Computed values

At the MACE-MPA-0 (machine-learned potential) level, neutral antisite Ti on the Zr sublattice in ordered Zr0.5Ti0.5N (R-3m, No. 166) (32-atom supercell, referenced to the pure elements) shows a formation energy of 0.07 eV.
At the PBEsol+D3(BJ) level, a neutral O monovacancy (site 4 of 6) in alpha-Bi2SeO5 (32-atom supercell, referenced to the pure elements) (remark: doubtful: it includes the strain energy of another functional's geometry) shows a formation energy of 2.13 eV.